DFT results

With r2SCAN meta-GGA, we obtain for BaIrRh [Imma] a volume per atom of 20.3 Å³/atom.
Calculations on ScHfZnGa [P4mm] with HISS yield a mean density of states in a window of roughly ±0.2 eV centred on EF of 0.258 states/eV per atom and a mean Fermi velocity ⟨vF⟩ of 3.728 10⁵ m/s.
Calculations on TiNbNi₂Zn₂ [P3̄m1] (uniaxially strained by +1% along [11̄00]) with HSE06 hybrid DFT yield a volume per atom of 13.5 Å³/atom.
Calculations on GaAl₂B₂N₅ [Cm] with DFT-LDA (remark: doubtful) yield a CBM effective mass of 0.42 m₀.
With r2SCAN meta-GGA, we obtain for TaV₃CN [Cm] (remark: doubtful: the cells may differ in a second way, such as a distortion that only some of them made, so their differences needn't come from the stated change) a heat of formation of -0.80 eV/atom.
With r2SCANh, we obtain for CoPt₃O₆ [Cmmm] (at 2 gigapascals) (remark: not the ground state) a volume per atom of 10.9 Å³/atom.
Calculations on Zr₂As [I4/mmm] (at 8 gigapascals) with DFT-LDA yield a mean density of states in a window of roughly ±0.2 eV centred on EF of 0.542 states/eV per atom.
Calculations on AuSbS₂ [P1̄] with r2SCAN meta-GGA yield a static relative permittivity of 14.9.
Calculations on LaScO₃ [P6̄m2] with r2SCAN meta-GGA (remark: without LO-TO splitting) yield an ω_max(Γ) of 655 cm^-1.
With DFT (PBEsol), we obtain for LaPbO2Cl [I4mm] a static relative permittivity of 18.4.
With mBEEF, we obtain for Ta₅Fe [P4/mmm] (-2.4% biaxial strain parallel to (100)) a mean density of states in a window of roughly ±0.2 eV centred on EF of 0.912 states/eV per atom, a spin polarization P close to the Fermi level of 8.02 % and a largest single-site spin moment (m_max) of 1.577 μ_B.
With r2SCAN meta-GGA, we obtain for TaTiW₃ [I4mm] a heat of formation of -0.04 eV/atom.